Simulation summary

compound  symmetry  functional  shear modulus G [GPa]  E-modulus [GPa]
CoNi$_2$  Cmcm  DFT-r2SCAN  97  253